Calculated properties

Formula; Symmetry; Case; Theory; Remark; Result
PdCo2GeSi2; P4mm; at 4 GPa; r2SCAN meta-GGA; doubtful; atomic volume 12.4 Å3/atom
MgAl2ZrO6; R32; at 3 GPa; HSE06@PBE; -; theoretical VBM–CBM gap 5.65 eV